According to DFT-r2SCAN, PdFe$_{4}$Cr (space group F-43m, #216) has a second-order elastic constant C$_{11}$ of 232 GPa, a second-order elastic constant C$_{12}$ of 103 GPa and a second-order elastic constant C$_{44}$ of 112 GPa.

According to DFT-r2SCAN, InAu$_{6}$Zr (space group C2/m, #12) has a second-order elastic constant C$_{46}$ of -4.2 GPa.

At the r²SCAN+U level, Mn$_{3}$NbP$_{4}$O$_{16}$ (space group P1, #1) shows a second-order elastic constant C$_{11}$ of 94.6 GPa, a second-order elastic constant C$_{12}$ of 5.3 GPa, a second-order elastic constant C$_{13}$ of 31.1 GPa, a second-order elastic constant C$_{22}$ of 133 GPa, a second-order elastic constant C$_{23}$ of 0.3 GPa and a second-order elastic constant C$_{33}$ of 101 GPa.

At the r²SCAN+U level, Cr$_{2}$Cu$_{3}$O$_{8}$ (space group P-1, #2) shows a second-order elastic constant C$_{44}$ of 42.3 GPa, a second-order elastic constant C$_{55}$ of 33.9 GPa, a second-order elastic constant C$_{66}$ of 48.8 GPa, a second-order elastic constant C$_{14}$ of -5.5 GPa, a second-order elastic constant C$_{15}$ of 30.9 GPa and a second-order elastic constant C$_{16}$ of -8.3 GPa.

At the r²SCAN+U level, NiMgF$_{4}$ (space group I4$_{1}$md, #109) shows a second-order elastic constant C$_{11}$ of 227 GPa, a second-order elastic constant C$_{12}$ of 23.5 GPa, a second-order elastic constant C$_{13}$ of 80.2 GPa, a second-order elastic constant C$_{33}$ of 210 GPa, a second-order elastic constant C$_{44}$ of 50.4 GPa and a second-order elastic constant C$_{66}$ of 18.7 GPa.

According to DFT-r2SCAN, Mn$_{3}$Cr$_{2}$C$_{2}$ (space group C2/c, #15) has a second-order elastic constant C$_{46}$ of -17.9 GPa.

According to DFT-r2SCAN, Pd$_{4}$FeTi (space group Cmmm, #65) has a second-order elastic constant C$_{44}$ of 79.8 GPa, a second-order elastic constant C$_{55}$ of 89.7 GPa and a second-order elastic constant C$_{66}$ of 85.0 GPa.

At the DFT-r2SCAN level, HfInCuSe$_{3}$ (space group Cmcm, #63) shows a second-order elastic constant C$_{44}$ of 8.3 GPa, a second-order elastic constant C$_{55}$ of 28.2 GPa and a second-order elastic constant C$_{66}$ of 22.0 GPa.

According to r²SCAN+U, ReCrO$_{4}$ (space group C2/m, #12) has a second-order elastic constant C$_{46}$ of 34.7 GPa.

According to DFT-r2SCAN, Sc$_{4}$N (space group C2/c, #15) has a second-order elastic constant C$_{44}$ of 65.4 GPa, a second-order elastic constant C$_{55}$ of 57.8 GPa, a second-order elastic constant C$_{66}$ of 15.1 GPa, a second-order elastic constant C$_{15}$ of 8.0 GPa, a second-order elastic constant C$_{25}$ of -0.7 GPa and a second-order elastic constant C$_{35}$ of -12.9 GPa.

According to DFT-r2SCAN, Ag$_{7}$Ca$_{2}$ (space group Cmcm, #63) has a second-order elastic constant C$_{44}$ of 24.9 GPa, a second-order elastic constant C$_{55}$ of 23.8 GPa and a second-order elastic constant C$_{66}$ of 24.3 GPa.

At the r²SCAN+U level, Sr$_{6}$YMnB$_{6}$O$_{18}$ (space group P-1, #2) shows a second-order elastic constant C$_{44}$ of 55.4 GPa, a second-order elastic constant C$_{55}$ of 45.1 GPa, a second-order elastic constant C$_{66}$ of 54.1 GPa, a second-order elastic constant C$_{14}$ of 6.2 GPa, a second-order elastic constant C$_{15}$ of 3.8 GPa and a second-order elastic constant C$_{16}$ of 11.7 GPa.